HSE12 predicts that rhombohedral SrIn2CdCl6 (R3, #146) has a calculated band gap of 4.60 eV.
PBEsol+DMFT gives hexagonal W3Co2Al3 (P-62m, #189) (ε_biax = -2.4% in the (11-20) plane) a calculated band gap of 0.00 eV.
r²SCAN0 gives tetragonal LuBiAl2O6 (P4/mmm, #123) a calculated band gap of 5.43 eV.
HSE06+D3(BJ) predicts that orthorhombic HIrS2 (Pmn2_1, #31) has a calculated band gap of 1.78 eV.
r2SCAN gives orthorhombic Sc4GeSe3 (Fmmm, #69) a calculated band gap of 0.00 eV.
DD-r²SCANH predicts that Ca2BiNbO6 (C2/m) (-2% uniaxial strain along [010]) has a calculated band gap of 3.35 eV.
HSE06 predicts that monoclinic ordered MgSe0.5Te0.5 (Cm, #8) (Cm-ordered) has a calculated band gap of 2.85 eV.
PBEsol+DMFT predicts that CaCoIn2 (Cmcm) has a calculated band gap of 0.00 eV.
vdW-DF2 predicts that rhombohedral Cr3MnSe8 (R-3m, #166) (-4.5% biaxial strain in (0001), no Poisson relaxation) has a calculated band gap of 0.00 eV.
PBEsol+DMFT predicts that trigonal IrNiCuAl2 (P3m1, #156) (under 3 GPa pressure) has a calculated band gap of 0.00 eV.
HSE06 predicts that orthorhombic NiAu4Cu3 (Pmmm, #47) has a calculated band gap of 0.00 eV.
r2SCAN gives orthorhombic BaAg2SiTe3Se (Cmm2, #35) a calculated band gap of 0.56 eV.